Simulation summary

Sn4Se3S3 [P2/m, No. 10] by vdW-DF-cx -> DOS within ~0.4 eV of E_F 0.408 states/eV per atom, mixing enthalpy with respect to R-3m Sn2Se3 and R-3m Sn2S3 7.413 meV per atom
MgCdGe2P3As [P1, No. 1] by vdW-DF3-opt1 (remark: doubtful: it includes the strain energy of another functional's geometry) -> mixing enthalpy with respect to C2 Cd2Ge2P3As and C2 Mg2Ge2P3As -2.087 meV per atom
Cd5Ag [P-6m2] by DFT (PBEsol) (remark: without LO-TO splitting) -> highest phonon wavenumber at q = 0 (without LO–TO splitting) 161 cm⁻¹
Nb4Rh [I4/m, No. 87] by DFT-LDA -> DOS within ~0.2 eV of E_F 0.717 states/eV per atom
WRu2Zn [P4/mmm] by vdW-DF3-opt1 -> atomic volume 14.0 A^3/atom
SrCu3O4 [Cmmm, No. 65] by TM (remark: doubtful: it includes the strain energy of another functional's geometry) -> ΔE_f -1.14 eV per atom
BaMnZnF6 [P312] by MACE-MPA-0 (machine-learned potential) -> elastic stiffness coefficient c44 26.23 GPa, ν_VRH 0.342, longitudinal sound velocity v_l (polycrystalline) 4.478 km s⁻¹, S-wave velocity of the polycrystalline material 2.197 km s⁻¹, Θ_D (elastic) 285.7 K
BaGaAlSe4 [P4/nbm, No. 125] by r²SCAN+rVV10 -> atomic volume 28.6 A^3/atom
Be3Zn3S5Se [P3m1, No. 156], biaxially strained by -1% in the (0001) plane by DFT (PBEsol) -> static dielectric constant 8.4
montroydite (HgO) [Pnma], +2% biaxial strain in the (001) plane, other dimensions held by HSE06+D3 -> lowest zone-center optical phonon frequency (negative if imaginary) 36.38 cm⁻¹
Mg2Sc2Ag3Zn [P-4m2] by DFT (PBEsol) -> elastic stiffness coefficient c33 105.1 GPa, elastic stiffness coefficient c44 55.18 GPa, ν_VRH 0.313, longitudinal sound velocity v_l (polycrystalline) 4.592 km s⁻¹, S-wave velocity of the polycrystalline material 2.396 km s⁻¹, Θ_D (elastic) 303.9 K
Sn2TiS3Se3 [P3m1, No. 156] by HSE06 hybrid DFT -> calculated VBM–CBM gap 0.98 eV
CaAl2C2 [P-3m1], at 2 GPa by r2SCAN meta-GGA -> lattice parameter a 3.445 Å, lattice parameter c 6.220 Å, ρ 3.066 g/cm3, mean nearest-neighbour distance 2.172 Å, shortest C–neighbor distance in the first coordination shell 2.045 Å, maximum first-shell C–neighbour separation r_max 2.150 Å
Li2CdSiSe4 [I-4], -2.4% uniaxial strain along [100], other dimensions held by r2SCAN meta-GGA (remark: without LO-TO splitting) -> highest phonon wavenumber at q = 0 (without LO–TO splitting) 417 cm⁻¹
TiIn4N5 [I-4m2] by DFT (PBEsol) -> elastic stiffness coefficient c33 190.8 GPa, elastic stiffness coefficient c44 62.15 GPa, ν_VRH 0.343, longitudinal sound velocity v_l (polycrystalline) 5.701 km s⁻¹, S-wave velocity of the polycrystalline material 2.785 km s⁻¹, Θ_D (elastic) 379.5 K
BaSO3 [P21/m, No. 11] by DFT (PBEsol) (remark: without LO-TO splitting) -> highest phonon wavenumber at q = 0 (without LO–TO splitting) 929 cm⁻¹
Co2ZnSi2 [P4/mbm] by DFT (PBEsol) -> atomic volume 11.4 A^3/atom
Lu2Ni2Te [P-6m2] by PET-OMat-S (machine-learned potential) -> ΔE_f -0.80 eV per atom
SrMgAl [P4/nmm] by DFT (PBEsol) -> ΔE_f -0.14 eV per atom
Pb2Cd2S3Se [R-3m, No. 166], shear strain of +3.6% between the [1-100] and [0001] directions by DFT (PBEsol) -> strain-induced change in total energy 3.388 meV per atom, τ 1.299 GPa
Ti2Au [I4/mmm, No. 139] by SCAN -> atomic volume 16.7 A^3/atom
Ag4In3SnSb4 [Pm] by r2SCAN meta-GGA -> atomic volume 24.0 A^3/atom
Ti5Al2 [C2/m, No. 12], at p = 12 GPa by r2SCAN meta-GGA -> lattice parameter a 9.083 Å, cell parameter along the b axis 3.775 Å, lattice parameter c 6.246 Å, ρ 4.579 g/cm3, mean nearest-neighbour distance 2.721 Å, shortest Al–neighbor distance in the first coordination shell 2.730 Å
SrFeRhP2 [I-4m2, No. 119] by optB88-vdW -> lowest zone-center optical phonon frequency (negative if imaginary) 101.8 cm⁻¹
CuGa3As2Te2 [P-4m2] by B1WC -> calculated VBM–CBM gap 0.94 eV
Zn2CdHgS3Se [Pm], +2.4% biaxial strain in the (001) plane by r2SCAN meta-GGA -> strain-induced change in total energy 8.133 meV per atom, avg. in-plane stress (+ = tension) 2.317 GPa
ZrRuCoGa [F-43m, No. 216] by r²SCAN-L -> atomic volume 14.6 A^3/atom
MgSc2Ag [Fm-3m] by PET-OMat-S (machine-learned potential) (remark: without LO-TO splitting) -> highest phonon wavenumber at q = 0 (without LO–TO splitting) 256 cm⁻¹
HfRhCuSn [F-43m, No. 216] by DFT-LDA -> ΔE_f -0.54 eV per atom
Zr2N2Se [P63/mmc, No. 194], biaxially strained by -1% in the (0001) plane by DFT (PBEsol) (remark: without LO-TO splitting) -> highest phonon wavenumber at q = 0 (without LO–TO splitting) 621 cm⁻¹
MoTaW4 [Cmmm, No. 65] by r2SCAN meta-GGA -> atomic volume 16.1 A^3/atom
NaRhF6 [R-3, No. 148] by r²SCAN+D3(BJ) -> magnetization M 0.25 μ_B/atom